rubidium magnesium silver telluride (RbMgAgTe$_{2}$) [Cmme] by MS2 (remark: doubtful: it includes the strain energy of another functional's geometry) => formation energy from the elements -0.7 eV atom⁻¹
C$_{8}$H$_{6}$Cl$_{2}$N$_{2}$ [Pca2$_{1}$] by PET-MAD-S 1.6+D3(BJ) (machine-learned potential) => formation energy from the elements -0.1 eV atom⁻¹
indium bismuth selenide (In$_{4}$BiSe$_{3}$) [I4/mmm] by LDA (remark: doubtful: it includes the strain energy of another functional's geometry) => formation energy from the elements -0.3 eV atom⁻¹
Sr$_{4}$Rh$_{2}$Au$_{2}$CN [I4/mmm] by r2SCAN+SOC (remark: doubtful: it includes the strain energy of another functional's geometry) => formation energy from the elements -0.6 eV atom⁻¹
Sr4AuHg3 [Pmm2] by HSE06 => formation energy from the elements -0.6 eV atom⁻¹
Ti3NbC2N2 [R-3m] by optPBE-vdW => formation energy from the elements -1.3 eV atom⁻¹
intermetallic NbRu$_{2}$Pt [P4/mmm] by LDA (remark: doubtful: it includes the strain energy of another functional's geometry) => formation energy from the elements -0.4 eV atom⁻¹
intermetallic Pd$_{3}$Pt$_{9}$Al$_{4}$ [Amm2] by rSCAN (remark: doubtful: it includes the strain energy of another functional's geometry) => formation energy from the elements -0.7 eV atom⁻¹